Formula  Space group  Case  Method  E_surf [J m-2]
MgCdSe2  P3m1  (11-20) surface, 4.3 Å film  PET-OMAD-S (machine-learned potential)  0.3